DFT results

r2SCAN+rVV10 gives a freestanding GaN thin film with (0001) orientation and 6 cation layers derived from the wurtzite structure (P63mc) (2×2 slab model with a 35 Å² cross section, F⁻/H⁺ added to the positive/negative side, 2 per side) (remark: not checked against measurements) an effective coordination number in cation layer 1 (counted from the polarization's positive face) of 3.6, an effective coordination number in cation layer 2 (counted from the polarization's positive face) of 3.8, an effective coordination number in cation layer 3 (counted from the polarization's positive face) of 3.9, an effective coordination number in cation layer 4 (counted from the polarization's positive face) of 3.9, an effective coordination number in cation layer 5 (counted from the polarization's positive face) of 3.9 and an effective coordination number in cation layer 6 (counted from the polarization's positive face) of 3.8.